Computed values

| compound | symmetry | method | 400–700 nm absorption cross section per volume of a sphere in water in the small-particle limit [μm²/μm³] | 700–1350 nm absorption cross section per volume of a sphere in water in the small-particle limit [μm²/μm³] |
|---|---|---|---|---|
| cubic Ir7Mg4P6 | Im-3m | DFT-r2SCAN | 11 | 3.8 |
| orthorhombic CeIrSi2 | Cmcm | DFT-r2SCAN | 20 | 5.3 |
| hexagonal C2SbSnV4 | P-6m2 | DFT-r2SCAN | 15 | 5.0 |
| cubic AsS3Y4 | Pm-3m | DFT-r2SCAN | 40 | 7.8 |
| hexagonal B3Ir | P63/mmc | DFT-r2SCAN | 19 | 9.7 |
| rhombohedral ScSr3Te8Y3 | R-3m | r²SCAN+rVV10 | 6.2 | 9.3 |
| tetragonal AlPd4Pt4 | I4/mmm | DFT-r2SCAN | 16 | 3.3 |
| trigonal La2Pd6Si | P-3m1 | DFT-r2SCAN | 15 | 5.7 |
| tetragonal Ag3Al4La2Sn | P-4m2 | DFT-r2SCAN | 15 | 6.0 |
| hexagonal C2GeNb4P | P-6m2 | DFT-r2SCAN | 13 | 4.5 |
| MgZrMo | P4/nmm | DFT-r2SCAN | 12 | 4.5 |
| NbGa2 | I41/amd | DFT-r2SCAN | 13 | 3.2 |
| BaPdPtAu3 | P-6m2 | DFT-r2SCAN | 19 | 5.9 |
| trigonal CSe2Ta2 | P-3m1 | r²SCAN+rVV10 | 15 | 6.1 |
| tetragonal Au6BiGa | P4/mmm | DFT-r2SCAN | 16 | 3.1 |
| Ti6O2N | P-31m | DFT-r2SCAN | 13 | 4.8 |
| tetragonal IrLaP2Ru | I-4m2 | DFT-r2SCAN | 15 | 7.4 |
| orthorhombic AuSr2Zn2 | Amm2 | DFT-r2SCAN | 32 | 7.0 |
| hexagonal ordered Hf0.5Zr0.5Pt2Al | P-6m2 | DFT-r2SCAN | 10 | 7.1 |
| trigonal Cu8Sc3Zr | P3m1 | DFT-r2SCAN | 20 | 4.6 |
| tetragonal Pd2ScY2 | P4/mbm | DFT-r2SCAN | 24 | 5.5 |
| Y4RhSb | P21/m | DFT-r2SCAN | 17 | 7.3 |
| tetragonal Ca2Rh5Si2Zn | P4/mbm | DFT-r2SCAN | 20 | 6.2 |
| tetragonal ordered CaIn0.5Ga0.5 | P4/mmm | DFT-r2SCAN | 25 | 5.6 |